First-principles data

We ran r2SCAN on a freestanding sheet of tungsten(IV) selenide (two layers, turned 180°, Se over Se) and found that its theoretical smallest direct gap is 1.749 eV.

When a sheet of WTe2 (two layers, parallel, Te over a hollow) is calculated with rev-vdW-DF2, the theoretical smallest direct gap is 1.054 eV.

We ran PBE on a freestanding sheet of WSTe (two layers, turned 180°, S over Te) (remark: doubtful: the gap is so narrow that the bands may be crossed or inverted) and found that its theoretical smallest direct gap is 0.430 eV.

When a freestanding sheet of ScGe2SbS5 is calculated with HSEsol, the theoretical smallest direct gap is 1.101 eV.

When a freestanding sheet of BiAsSe2Te (two layers, parallel, Te over Se) is calculated with LDA, the theoretical smallest direct gap is 0.695 eV.

When a freestanding sheet of WSSe is calculated with LDA, the theoretical smallest direct gap is 1.882 eV.

We ran PBE+D3(BJ) on a freestanding sheet of PtSSe (two layers, parallel, Se over Se) and found that its theoretical smallest direct gap is 0.900 eV.

We ran PBE+D3(BJ) on a freestanding sheet of indium(II) telluride (two layers, turned 180°, Te over Te) and found that its theoretical smallest direct gap is 1.297 eV.

We ran HSE06@PBE on a freestanding sheet of InGaTe2 and found that its theoretical smallest direct gap is 2.018 eV.

We ran HSE06+D3(BJ) on a sheet of Bi2S3 (two layers, parallel, S over S) and found that its theoretical smallest direct gap is 1.663 eV.

We ran HSE06@PBE on a freestanding sheet of Ga2SeS and found that its theoretical smallest direct gap is 3.233 eV.

We ran HSE06@PBE on a freestanding sheet of dithallium oxide (two layers, parallel, Tl over Tl) and found that its theoretical smallest direct gap is 1.120 eV.